LAK with a full core hole on r2SCAN geometries gives an O atom (neighbours Ga at 1.83 Å (which has 4 O), Ga at 1.93 Å (5 O), Ga at 1.97 Å (4 O); 3.03 Å from the defect) at an O vacancy (charge 0; the missing O was bonded to 3 Ga; nearest metals Ga at 1.4 Å, Ga at 1.7 Å, Ga at 2.3 Å, Ga at 3.3 Å and Ga at 3.4 Å) in amorphous Ga2O3 (1 eV broadening, energy scale calibrated to ZnO's measured peak) (remark: such values missed their lab check; a learned potential made the glass; includes a lasting rearrangement of the glass) an O K-edge absorption threshold (taken at a cross-section of 0.25 Mb) of 532.65 eV, a centre of gravity of the oxygen K-edge X-ray absorption spectrum over 528–548 eV of 538.75 eV, an O K-edge XAS peak position (1st of 2 peaks) of 533.9 eV and an absorption peak position E_peak at the O K edge (peak 2 of 2) of 538.0 eV.
LAK with a full core hole on r2SCAN geometries predicts that an O atom (neighbours Ga at 1.88 Å (which has 4 O), In at 2.18 Å (5 O), In at 2.25 Å (4 O), In at 2.34 Å (5 O); 2.6 Å from the defect) at an O vacancy (charge 0; the missing O was bonded to 3 In; nearest metals In at 1.9 Å, In at 2.0 Å, In at 2.6 Å, Ga at 2.7 Å and Ga at 3.2 Å) in amorphous In-Ga-Zn-O (In:Ga:Zn = 2:1:3) (broadening = 1 eV, energy calibrated to expt. ZnO peak) (remark: such values missed their lab check; a learned potential made the glass) has an O K-edge absorption threshold (taken at a cross-section of 0.25 Mb) of 531.40 eV, a centre of gravity of the oxygen K-edge X-ray absorption spectrum over 528–548 eV of 538.34 eV, an O K-edge XAS peak position (1st of 4 peaks) of 533.2 eV, an absorption peak position E_peak at the O K edge (peak 2 of 4) of 536.1 eV, an O K-edge XAS peak energy E_peak (3rd of 4) of 539.4 eV and an O K-edge XANES peak energy (peak 4 of 4) of 545.6 eV.
r2SCAN with half a core hole gives an O atom (neighbours Ga at 1.84 Å (which has 4 O), Ga at 1.92 Å (5 O), In at 2.08 Å (6 O)) in amorphous In-Ga-Zn-O (In:Ga:Zn = 3:2:1) (no defects, quench #3, broadening = 1 eV, energy calibrated to expt. ZnO peak) (remark: such values missed their lab check; a learned potential made the glass) an O K-edge absorption threshold (taken at a cross-section of 0.25 Mb) of 532.20 eV, a centre of gravity of the oxygen K-edge X-ray absorption spectrum over 528–548 eV of 539.22 eV, an O K-edge XAS peak position (1st of 3 peaks) of 534.0 eV, an absorption peak position E_peak at the O K edge (peak 2 of 3) of 538.3 eV and an O K-edge XAS peak energy E_peak (3rd of 3) of 542.1 eV.
r2SCAN with half a core hole gives an O atom (neighbours In at 2.06 Å (which has 5 O), In at 2.14 Å (5 O), In at 2.36 Å (6 O), In at 2.42 Å (6 O); 3.62 Å from the defect) at an O vacancy (charge +2; the missing O was bonded to 4 In; nearest metals In at 2.1 Å, In at 2.2 Å, In at 2.4 Å, In at 2.6 Å and In at 3.5 Å) in a-In-Ga-O (cation ratio In:Ga = 3:1) (broadening = 1 eV, energy calibrated to expt. ZnO peak) (remark: such values missed their lab check; a learned potential made the glass; the structure isn't a minimum in HSE06) an O K-edge absorption threshold (taken at a cross-section of 0.25 Mb) of 531.35 eV, a centre of gravity of the oxygen K-edge X-ray absorption spectrum over 528–548 eV of 538.18 eV, an O K-edge XAS peak position (1st of 4 peaks) of 533.2 eV, an absorption peak position E_peak at the O K edge (peak 2 of 4) of 535.7 eV, an O K-edge XAS peak energy E_peak (3rd of 4) of 538.7 eV and an O K-edge XANES peak energy (peak 4 of 4) of 545.2 eV.